Task: estimate the r2SCAN+rVV10 result for Ca4PNCl2 in R-3m.
Answer: net magnetic moment 0.0 μB per atom